Simulation summary

## α-BiFeO3, transition: Néel
r²SCAN+U fit to orders, Monte Carlo results
T_N (fit to magnetic configurations): 544 K
lab value: Néel temperature = 380 °C, or 653 K